Computed values

BaLaPd2P2 (P-3m1), -3.6% biaxial strain in the (0001) plane, other dimensions held; DFT-HSE06; computed electronic band gap 0.0 eV